Calculated properties

With GGA-PBE, we obtain for a two-dimensional (2D) nanosheet of molybdenum trichloride (+1.2% biaxial strain in its plane) a calculated E_g of 0.57 eV.

With r²SCAN, we obtain for LiNbS3 (R3c) (-3% biaxial strain in the (0001) plane) a calculated E_g of 0.98 eV.

Calculations on δ-cesium lead iodide (Pnma, no. 62) with PBE0@PBE yield a calculated E_g of 3.84 eV.

Calculations on Ge3SiO8 (Pmm2, no. 25) with r²SCAN yield a calculated E_g of 3.10 eV.